Computed values

Crystal; System; Functional; Remark; Apparent activation barrier, referenced to the gas-phase reactant [eV]
HCOOH* decomposition to COOH* and H* on the (110) face of molybdenum carrying 2.3 acetylacetonate groups per square nanometer; 1.75 nm² cell, acac: acetylacetonate; optB88-vdW//rev-vdW-DF2; "the same calculation in rev-vdW-DF2 missed its lab check on clean surfaces' barriers; the layer has a lower arrangement that the search missed; any barrier to entering the layer is left out; the saddle is mainly another motion than the bond's breaking"; -1.03